1. laughing gas (Pnma), 4 GPa: HSE06+D3 computed minimum vertical band gap 7.460 eV
2. Ir3Si4 (R-3m): r2SCAN meta-GGA ΔHf -0.57 eV atom⁻¹